PBE gives HfTiSe4 [I41/amd] a lowest zone-center optical phonon frequency (negative if imaginary) of -30.57 cm-1.
r2SCAN+rVV10 gives trigonal NbS₂ [P3̄m1, No. 164] (biaxially strained by +2% in the (0001) plane) a lowest zone-center optical phonon frequency (negative if imaginary) of 179.8 cm-1.
MACE-MPA-0 (machine-learned potential) predicts that CrFeNi2 [P4mm] has a lowest zone-center optical phonon frequency (negative if imaginary) of 126.6 cm-1.
PBEsol gives tetragonal Tl₃HgNa₄ [P4̄m2, No. 115] a lowest zone-center optical phonon frequency (negative if imaginary) of 29.21 cm-1.
r2SCAN gives orthorhombic TiSi [Cmmm, No. 65] (+4.5% (001) biaxial strain, out-of-plane dimension fixed) a lowest zone-center optical phonon frequency (negative if imaginary) of 99.78 cm-1.
PET-MAD-S 1.6 (machine-learned potential) predicts that tetragonal In₃AsSb₂ [I4̄m2, No. 119] has a lowest zone-center optical phonon frequency (negative if imaginary) of 45.25 cm-1.
rigid-ion Morse (force field) predicts that rhombohedral TiMg₂SiO₆ [R3, No. 146] (uniaxial strain ε = +2% along [0001]) has a lowest zone-center optical phonon frequency (negative if imaginary) of 188.3 cm-1.
PBEsol gives trigonal MoTiCN [P3m1, No. 156] a lowest zone-center optical phonon frequency (negative if imaginary) of 192.8 cm-1.
r2SCAN predicts that CdHg2Zn2Te5 [Imm2] (+1.5% uniaxial strain along [100]) has a lowest zone-center optical phonon frequency (negative if imaginary) of 15.71 cm-1.
revPBE predicts that trigonal AlGaP₂ [P3m1, No. 156] (uniaxial strain ε = +1.6% along [0001]) has a lowest zone-center optical phonon frequency (negative if imaginary) of 94.71 cm-1.
PET-OMAD-S (machine-learned potential) gives tetragonal SnTi₂BaS₆ [P4/mmm, No. 123] a lowest zone-center optical phonon frequency (negative if imaginary) of -131.4 cm-1.
PBEsol gives tetragonal Ti₂PbBaO₆ [P4/mmm, No. 123] (remark: doubtful) a lowest zone-center optical phonon frequency (negative if imaginary) of -147.3 cm-1.
rev-vdW-DF2 gives 1T-NbSe2 [P-3m1] (-3% biaxial strain in the (0001) plane) a lowest zone-center optical phonon frequency (negative if imaginary) of 145.9 cm-1.
PBEsol gives monoclinic BaS₂ [C2/c, No. 15] (biaxially strained by +3% in the (001) plane) a lowest zone-center optical phonon frequency (negative if imaginary) of 69.29 cm-1, a direction-averaged optical dielectric constant of 5.240 and a directionally averaged long-wavelength refractive index of 2.289.
LDA gives hexagonal ReSTe [P6₃mc, No. 186] a lowest zone-center optical phonon frequency (negative if imaginary) of 24.80 cm-1.
rigid-ion Morse (force field) gives rhombohedral Al₂O₃ [R3m, No. 160] a lowest zone-center optical phonon frequency (negative if imaginary) of 200.6 cm-1.